{"formula": "GaAlBP3", "sg": "P3m1", "case": "under 8 GPa pressure", "xc": "r²SCAN", "theoretical bandgap energy [eV]": 1.0}